According to DFT (LDA), Hf4Ta3MoNb4 (I4mm) (remark: doubtful: it includes the strain energy of another functional's geometry) has an energy of mixing from HfTaNb and HfMoNb in the P4/nmm structure of 7.112 meV/atom.